Q: What does HSE06 give for Fe on Ti's site in amorphous TiO2 (mean over sites) (remark: this method missed its lab check; a learned potential made the glass)?
A: The ε_vert(-1→-2) − E_VBM is 4.12 eV, the unrelaxed charge transition level, energy below E_CBM, -1 → -2 in the -1 geometry is 0.12 eV, the ε_vert(-2→-1) − E_VBM is 2.25 eV and the unrelaxed charge transition level, energy below E_CBM, -2 → -1 in the -2 geometry is 2.00 eV.

Q: What does HSE06 give for tungsten incorporated on the gallium site (W_{Ga}) in amorphous In–Ga–Zn–O (14.3 at.% In, 14.3 at.% Ga, 14.3 at.% Zn and 57.1 at.% O) (averaged over sites) (remark: this method missed its lab check; a learned potential made the glass)?
A: The ε_vert(+2→+3) − E_VBM is 1.12 eV and the unrelaxed charge transition level, energy below E_CBM, +2 → +3 in the +2 geometry is 1.53 eV.

Q: What does HSE06 give for sulfur incorporated on the oxygen site (S_{O}) in amorphous Hf–O (33.3 at.% Hf and 66.7 at.% O) (averaged over sites) (remark: this method missed its lab check; a learned potential made the glass; only 1 of 6 sites gave a value)?
A: The ε_vert(0→-1) − E_VBM is 5.46 eV and the unrelaxed charge transition level, energy below E_CBM, 0 → -1 in the 0 geometry is 0.26 eV.

Q: What does HSE06 give for nickel incorporated on the silicon site (Ni_{Si}) in amorphous Si–N–O (36.4 at.% Si, 18.2 at.% N and 45.5 at.% O) (averaged over sites) (remark: this method missed its lab check in oxides; a learned potential made the glass; HSE06 spreads holes too much in silica; only 1 of 6 sites gave a value)?
A: The ε_vert(-1→0) − E_VBM is 0.62 eV and the unrelaxed charge transition level, energy below E_CBM, -1 → 0 in the -1 geometry is 4.71 eV.

Q: What does HSE06 give for Co on Ta's site in amorphous Ta2O5 (mean over sites) (remark: this method missed its lab check; a learned potential made the glass; only 2 of 6 sites gave a value)?
A: The ε_vert(-4→-3) − E_VBM is 3.66 eV and the unrelaxed charge transition level, energy below E_CBM, -4 → -3 in the -4 geometry is 1.21 eV.

Q: What does HSE06 give for In on Ti's site in amorphous SrTiO3 (mean over sites) (remark: this method missed its lab check; a learned potential made the glass; only 3 of 6 sites gave a value)?
A: The ε_vert(-2→-1) − E_VBM is 2.07 eV and the unrelaxed charge transition level, energy below E_CBM, -2 → -1 in the -2 geometry is 2.80 eV.

Q: What does HSE06 give for nickel incorporated on the tellurium site (Ni_{Te}) in amorphous Te–O (33.3 at.% Te and 66.7 at.% O) (averaged over sites) (remark: this method missed its lab check; a learned potential made the glass; only 2 of 6 sites gave a value)?
A: The ε_vert(0→+1) − E_VBM is -0.16 eV and the unrelaxed charge transition level, energy below E_CBM, 0 → +1 in the 0 geometry is 4.11 eV.

Q: What does HSE06 give for arsenic incorporated on the aluminum site (As_{Al}) in amorphous Zr–Al–O (18.2 at.% Zr, 18.2 at.% Al and 63.6 at.% O) (averaged over sites) (remark: this method missed its lab check; a learned potential made the glass; only 3 of 6 sites gave a value)?
A: The ε_vert(+2→+1) − E_VBM is 4.98 eV and the unrelaxed charge transition level, energy below E_CBM, +2 → +1 in the +2 geometry is 0.40 eV.

Q: What does HSE06 give for indium incorporated on the silicon site (In_{Si}) in amorphous silicon-nitrogen (42.9 at.% Si and 57.1 at.% N) (averaged over sites) (remark: this method missed its lab check in oxides; a learned potential made the glass; only 3 of 6 sites gave a value)?
A: The ε_vert(-3→-2) − E_VBM is 1.82 eV and the unrelaxed charge transition level, energy below E_CBM, -3 → -2 in the -3 geometry is 2.44 eV.

Q: What does HSE06 give for fluorine incorporated on the oxygen site (F_{O}) in amorphous La–Hf–O (18.2 at.% La, 18.2 at.% Hf and 63.6 at.% O) (averaged over sites) (remark: this method missed its lab check; a learned potential made the glass; only 2 of 6 sites gave a value)?
A: The ε_vert(0→+1) − E_VBM is 3.78 eV and the unrelaxed charge transition level, energy below E_CBM, 0 → +1 in the 0 geometry is 1.53 eV.

Q: What does HSE06 give for an aluminum-site vacancy (V_{Al}) in amorphous Al–N (50 at.% Al and 50 at.% N) (averaged over sites) (remark: this method missed its lab check in oxides; a learned potential made the glass; only 2 of 6 sites gave a value)?
A: The ε_vert(-1→-2) − E_VBM is 2.14 eV and the unrelaxed charge transition level, energy below E_CBM, -1 → -2 in the -1 geometry is 1.46 eV.

Task: estimate the HSE06 result for W on Ga's site in amorphous Ga2O3 (mean over sites) (remark: this method missed its lab check; a learned potential made the glass).
Answer: ε_vert(+2→+3) − E_VBM 1.27 eV, unrelaxed charge transition level, energy below E_CBM, +2 → +3 in the +2 geometry 2.48 eV, ε_vert(+1→+2) − E_VBM 1.96 eV, unrelaxed charge transition level, energy below E_CBM, +1 → +2 in the +1 geometry 1.78 eV, ε_vert(0→+1) − E_VBM 2.66 eV and unrelaxed charge transition level, energy below E_CBM, 0 → +1 in the 0 geometry 1.08 eV